{"compound": "rhombohedral BaTiO3", "space_group": "R3m", "system": "interstitial Pd", "method": "r2SCAN meta-GGA", "remark": "the spin is unsure; a lower state may be missing", "local moment on the Pd atom (charge +3, in its PAW sphere) [μB]": 0.25, "local moment on the Pd atom (charge +1, in its PAW sphere) [μB]": 0.61}